α-PbO2-type TiO2 supercell of 8 formula units with 2 Ti replaced by Sc and another 2 by Ta, fully optimized lattice, most stable atomic arrangement found by DFT (LDA) (remark: the same calculation in r2SCAN+rVV10 missed its lab check; these methods wrongly put other TiO2 phases below rutile; the α-PbO2-type cell's phonons weren't tested) -> E_rel (rutile reference) -69.3 meV per formula unit
aqueous reaction in which a water molecule, assisted by HF, cleaves the Si-F bond of SiH3-F, microsolvated by 3 extra waters, 1 mol/L etchant, associative route by ωB97M-V/SMD//B3LYP-D4 (remark: this method missed its lab check) -> maximum Gibbs energy rise from the reactants or any minimum to a later transition state at 25 °C 63.6 kJ mol⁻¹, log10 of the Eyring rate constant per bond (s⁻¹) at 25 °C and 1 M etchant 1.7, log10 k_Eyring (second order, per bond, k in L mol⁻¹ s⁻¹, dilute limit, 25 °C) 1.7
loss of NCO⁺ from gaseous Zr(NCO)4⁺ to leave neutral Zr(NCO)3 by ωB97M-V//ωB97X-D3(BJ) (remark: not checked against measurements) -> energy of dissociation at 0 K 6.11 eV
SiC (space group P63mc), basal 30° Shockley partial, 4H polytype, Burgers vector 1/3⟨1-100⟩, line along ⟨11-20⟩, glide plane (0001), core structure: glide set, with its core atoms paired along the line, dipole array with cores 17 Å apart by DFT (r2SCAN) (remark: not checked against measurements) -> dislocation core energy per unit length (core radius rc = b), average of the C and Si cores 0.406 eV/Å, average line energy of the C- and Si-terminated dislocation cores, sum of core, elastic strain and fault terms 1.017 eV/Å, pre-logarithmic factor of the dislocation elastic energy 0.316 eV/Å, excess volume per unit length, mean of the C and Si cores 1.2 Å³/Å
polar orthorhombic (Pca21) ZrO2 with Si on 3.12% of the cation sites, stress-free, one quasi-random Zr31SiO64 cell, single domain, axis 1 the long one and 3 along the polarization as counted from fluorite by DFT-PBEsol (remark: not checked against measurements) -> 33 component of the piezoelectric stress tensor e -1.66 C/m2, 31 component of the piezoelectric stress tensor e -1.85 C/m2, 32 component of the piezoelectric stress tensor e -1.84 C/m2, 15 component of the piezoelectric stress tensor e -0.37 C/m2, 24 component of the piezoelectric stress tensor e 1.20 C/m2
α-cristobalite SiO2(101) slab with single (Q3) silanols at a coverage of 4.9 nm⁻², C atom (in C5H13OSi; bonded to H, O and 2 C) of the adsorbed product of the step O-SiMe2(NMe2)* + iPrOH → O-SiMe2(OiPr)* + HNMe2 (earlier: SiMe2(NMe2)2 binds at O-H and loses NMe2 as HNMe2), surface coverage 0.61 nm⁻² by r2SCAN ΔSCF on r2SCAN+rVV10 geometries (remark: its lab check passed, but had no case like this; the product may have lower forms) -> EB(C 1s) (adsorbate-free surface E_vac = 0, calibrated to one experimental line) 292.61 eV
the aqueous cleavage of the Si-C bond of Si(OH)3-CH2Cl (a cluster model of a low-k film, as made or after a plasma) by HF, 3 further explicit waters, etchant at 1 mol/L, associative path by ωB97M-V/SMD//B3LYP-D4 (remark: this method missed its lab check) -> maximum Gibbs energy rise from the reactants or any minimum to a later transition state at 25 °C 146.8 kJ mol⁻¹, log10 of the Eyring rate constant per bond (s⁻¹) at 25 °C and 1 M etchant -12.9, log10 k_Eyring (second order, per bond, k in L mol⁻¹ s⁻¹, dilute limit, 25 °C) -12.9
S substituting for Si at the coincidence interface of tetragonal WSi2(110) with Ti-terminated TiN(111), substituting on the most compressed Si site, one solute atom per 0.71 nm², matched at 4:9 surface cells, rotated by 0.2°, TiN strained by 1.2% and 0.4% by DFT (r2SCAN) (remark: not checked against measurements; an idealized interface, with no sites tried inside the TiN) -> energy of the segregated solute minus that of the solute on a substitutional site in bulk WSi2 -1.52 eV
NO on the (10-11) surface of ruthenium by rev-vdW-DF2 -> change in zero-point vibrational energy (ZPVE) upon adsorption 0.05 eV, net QTAIM charge on the adsorbate -0.97 e, work-function difference between the surface with and without the adsorbate, one adsorbate per 0.93 nm² 0.15 eV, highest harmonic vibrational frequency of the adsorbate 754 cm-1
gas-phase reaction TiCp2Me2 + HF → TiCpMe2F + CpH by r2SCAN-D4//PBE0-D3(BJ) (remark: not checked against measurements) -> 298 K reaction enthalpy -53.7 kJ mol⁻¹
dissociative electron capture by gaseous Ir(CO)3 to form the Ir(CO)2⁻ anion and neutral CO by r2SCAN-D4//ωB97X-D3(BJ) (remark: not checked against measurements) -> 0 K thermochemical limit for the reaction -0.44 eV
Si(111), with one H on each top Si atom, then modified (added HF: 0.9 per nm²), recoil ejection of SiF from the surface, kick along the outward normal to the group SiF as a whole, which has 3 Si-Si bonds to the surface and whose Si lies 1.63 Å below the highest atom, 1.15 nm² cell at 0 K by PBEsol on r2SCAN geometries (remark: the same calculation in r2SCAN missed its lab check on differences between elements' cohesive energies) -> energy to remove a neutral SiF fragment to infinity without any relaxation 6.40 eV